Calculated properties

crystal & theory & remark & d(ad–P), shortest, most stable site [Å] & adatom z coordinate at its ground-state site, with the clean surface's topmost atom at z = 0 [Å] & Bader charge in the most favourable adsorption site [e] & unsigned Hirshfeld spin moment of the adatom in its ground-state adsorption site [μB] \\
\hline
a single Mo adatom on bare InP(110) & r2SCAN+rVV10 & the adatom is metastable, as it's lower once it enters or rearranges the surface; it lies within the top layers, so is no ordinary adatom; functionals disagree on its spin & 2.43 & -0.27 & 0.59 & 2.80 \\